compound	symmetry	system	functional	remark	result	expt.
ordered InAs<sub>0.5</sub>Sb<sub>0.5</sub>	P4/nmm	started as Pmmn	TPSS	doubtful	near-Fermi-level density of states (DOS, window half-width ≈ 0.2 eV) 0.342 states/eV per atom	-
KAgHgS2	P1	-	HSE03	doubtful: it includes the strain energy of another functional's geometry	relative energy vs. C2/m ordering 5.324 meV/atom	-
Cd<sub>5</sub>SnSe<sub>4</sub>Te<sub>2</sub>	Pmm2	-	r²SCAN	-	near-Fermi-level density of states (DOS, window half-width ≈ 0.4 eV) 0.228 states/eV per atom	-
HfNF	R-3m	-	HSE06	-	average nearest-neighbour interatomic distance 2.217 Å; lattice parameter along the a axis 3.622 Å; c 18.32 Å; average Hf-site bond length (8 nearest neighbors) 2.264 Å	-
VNi2Si2	I4/mmm	-	PBEsol	-	near-Fermi-level density of states (DOS, window half-width ≈ 0.2 eV) 0.567 states/eV per atom; spin polarization near the Fermi level -11.66 %; elastic constant C<sub>11</sub> 198.3 GPa; elastic constant C<sub>12</sub> 199.2 GPa; elastic constant C<sub>13</sub> 152.3 GPa; elastic constant C<sub>33</sub> 332.2 GPa	-
tungsten molybdenum titanium selenide WMo<sub>2</sub>TiSe<sub>8</sub>	P3m1	-	rVV10	-	lowest zone-center optical phonon frequency (negative if imaginary) 14.23 cm-1	-
beta-gallium oxide	-	-	PBE0@PBE	-	calculated min. direct gap 4.739 eV	smallest direct gap 4.9 eV (β, ARPES)
cesium thallium aluminum chloride Cs<sub>2</sub>TlAlCl<sub>6</sub>	Fm-3m	+1.5% biaxial strain in the (111) plane	HSE06	-	calculated energy band gap 4.87 eV	-
Y<sub>3</sub>PdNiCuSi<sub>3</sub>	P-6	-	r²SCAN	-	near-Fermi-level density of states (DOS, window half-width ≈ 0.2 eV) 0.283 states/eV per atom; G<sub>VRH</sub> 59.32 GPa; isotropic Young's modulus in the Voigt–Reuss–Hill (VRH) scheme 151.3 GPa; elastic constant C<sub>11</sub> 170.2 GPa; elastic constant C<sub>12</sub> 70.50 GPa; elastic constant C<sub>13</sub> 84.69 GPa	-
Hg<sub>3</sub>GeO<sub>4</sub>	P1	-	r2SCAN+D3(BJ)	-	largest Ge–ligand distance in the first coordination shell 1.781 Å	-
Cu<sub>4</sub>Hg<sub>2</sub>SnGeSe<sub>8</sub>	Amm2	+1.5% shear strain between [010] and [100]	r²SCAN	doubtful: the differences between the cells may be largely numerical noise or rounding	shortest bond length from Se to its first coordination sphere 2.409 Å	-
magnesium manganese chloride Mg<sub>2</sub>MnCl<sub>6</sub>	C2/m	spins alternating (110) planes	HSE06	-	largest atomic spin magnetic moment 4.564 Bohr magnetons	-
ordered LaP<sub>0.5</sub>As<sub>0.5</sub>	Fd-3m	-	PBEsol	-	mean atomic volume 27.6 Å³/atom	-
cobalt iridium hafnium silicide CoIrHf<sub>3</sub>Si<sub>4</sub>	Cm	-	r²SCAN	-	ΔH<sub>f</sub> -0.76 eV/atom	-
lead gold zinc phosphide Pb<sub>3</sub>Au<sub>2</sub>Zn<sub>2</sub>P<sub>4</sub>	P-3m1	-	rSCAN	-	near-Fermi-level density of states (DOS, window half-width ≈ 0.4 eV) 0.182 states/eV per atom	-
Ti-Ga compound Ti<sub>3</sub>Ga	I4/mmm	+3% biaxial strain in the (001) plane	LAK	-	calculated energy band gap 0.00 eV	-